Task: estimate the HISS result for an O vacancy with added H near the interface of monoclinic HfO$_{2}$(001) on amorphous SiO$_{2}$ (defect depth 1.5 Å from interface 1, host m-HfO$_{2}$) (remark: one site in one model; shallow levels aren't counted; the passivant doesn't stay bonded at the defect; the defect moves or rebonds away from this site; includes a wider rearrangement of the stack; its depth differs with its charge).
Answer: favored charge state at E$_{F}$ = E$_{V}$ of monoclinic HfO$_{2}$ 3 e and most stable charge state with the Fermi level at the conduction-band minimum of monoclinic HfO$_{2}$ -1 e